DFT results

formula; symmetry; system; theory; result
Ti3CuAl2(001); P2/m, #10; 6.8 Å film; DFT (r2SCAN); "⟨d_NN⟩ 2.701 Å; distance between the top and bottom atomic planes of the slab 4.844 Å; smallest interatomic separation 2.651 Å"
MgAuZn2(100); I-4m2, #119; 6.1 Å film; r2SCAN+SOC; work function Φ 4.09 eV
ordered MoTe0.25Se0.5S1.25; -; isolated sheet; DFT (r2SCAN); ΔE_mix vs. isostructural 2D Mo2SeS3 and 2D Mo2Te3Se -0.211 meV atom⁻¹
MgCd3Sn2O8; Pm; -; hybrid DFT (HSE06); volume 12.2 Å³/atom